Computed values

Calculations on β-tridymite silicon dioxide (P6_3/mmc) with r2SCAN meta-GGA yield an a-axis lattice constant of 5.236 angstrom, a c-axis lattice parameter of 8.542 angstrom, a crystallographic density D_x of 1.968 g/cc and a mean nearest-neighbour distance of 1.603 angstrom. Experimentally, SiO2 (P63/mmc) has a = 5.04 Å (high-tridymite) and a density of 2.2 g/cm³ (high tridymite, given as specific gravity). With DFT (PBE), we obtain for rhombohedral ordered PbS0.5Se0.5 (R-3m) an a-axis lattice constant of 4.321 angstrom, a c-axis lattice parameter of 21.17 angstrom, a crystallographic density D_x of 7.644 g/cc, a mean nearest-neighbour distance of 3.037 angstrom and a shortest Pb–X distance (X any atom) of 3.017 angstrom. Calculations on wurtzite aluminum antimonide (ε_biax = -2.4% in the (11-20) plane) with DFT (PBE) yield an a-axis lattice constant of 4.334 angstrom, a c-axis lattice parameter of 7.060 angstrom, a crystallographic density D_x of 4.216 g/cc, a mean nearest-neighbour distance of 2.659 angstrom, a minimum distance from Al to its nearest neighbors of 2.659 angstrom and a longest center-to-vertex distance in the Al coordination polyhedron of 2.680 angstrom. As measured, unstrained AlSb (F-43m) has a density of 4.26 g/cm³ (300 K). With DFT (PBEsol), we obtain for tetragonal V2Ir3Cu3 (P-4m2) (pressurized to 5 GPa) an a-axis lattice constant of 3.662 angstrom, a c-axis lattice parameter of 7.504 angstrom, a crystallographic density D_x of 14.34 g/cc, a mean nearest-neighbour distance of 2.574 angstrom, a minimum distance from V to its nearest neighbors of 2.558 angstrom and a longest center-to-vertex distance in the V coordination polyhedron of 2.686 angstrom. With DFT (PBEsol), we obtain for monoclinic AuAgSn3 (C2) an a-axis lattice constant of 6.363 angstrom, a lattice constant b of 11.76 angstrom, a c-axis lattice parameter of 6.348 angstrom, a crystallographic density D_x of 9.277 g/cc, a mean nearest-neighbour distance of 2.766 angstrom and an angle between the a and c axes of the conventional cell of 94.86 deg. With DFT (PBE), we obtain for Si5CGe4 (I-4m2) (-1% biaxial strain in the (001) plane) an a-axis lattice constant of 3.738 angstrom, a c-axis lattice parameter of 27.10 angstrom, a crystallographic density D_x of 3.884 g/cc, a mean nearest-neighbour distance of 2.287 angstrom, a minimum distance from Ge to its nearest neighbors of 2.361 angstrom and a longest center-to-vertex distance in the Ge coordination polyhedron of 2.369 angstrom. Calculations on InAl4N5 (R-3m) with DFT (PBEsol) yield an a-axis lattice constant of 2.946 angstrom, a c-axis lattice parameter of 36.45 angstrom, a crystallographic density D_x of 5.325 g/cc, a mean nearest-neighbour distance of 2.067 angstrom, a minimum distance from In to its nearest neighbors of 2.253 angstrom and a longest center-to-vertex distance in the In coordination polyhedron of 2.253 angstrom. Calculations on TiTaO4 (Pmn21) (-2% biaxial strain in the (100) plane) with DFT (PBE) yield an a-axis lattice constant of 3.067 angstrom, a lattice constant b of 9.386 angstrom, a c-axis lattice parameter of 4.675 angstrom, a crystallographic density D_x of 7.225 g/cc, a mean nearest-neighbour distance of 1.967 angstrom and a minimum distance from O to its nearest neighbors of 1.918 angstrom. With DFT (PBEsol), we obtain for B2 MgAg an a-axis lattice constant of 3.283 angstrom, a crystallographic density D_x of 6.203 g/cc and a mean nearest-neighbour distance of 2.843 angstrom. Experiment gives it a = 3.31 Å (CsCl type, 298 K) and a density of 6.013 g/cm³ (beta', single crystal, 350 K). With DFT (PBEsol), we obtain for cubic BaBrI (F-43m) an a-axis lattice constant of 7.928 angstrom, a crystallographic density D_x of 4.587 g/cc, a mean nearest-neighbour distance of 3.433 angstrom, a minimum distance from I to its nearest neighbors of 3.433 angstrom and a longest center-to-vertex distance in the I coordination polyhedron of 3.433 angstrom. Experiment gives BaBrI (Pnma) a density of 5.2 g/cm³ (single crystal, Eu-doped). Calculations on WSi3C4 (P3m1) with r2SCAN meta-GGA yield an a-axis lattice constant of 3.092 angstrom, a c-axis lattice parameter of 21.17 angstrom, a crystallographic density D_x of 5.989 g/cc and a mean nearest-neighbour distance of 1.913 angstrom. Calculations on a two-dimensional (2D) nanosheet of ZnSnS2 with DFT (PBE) yield an a-axis lattice constant of 3.866 angstrom, a mean nearest-neighbour distance of 2.446 angstrom and an out-of-plane distance between the outermost atoms of 4.806 angstrom.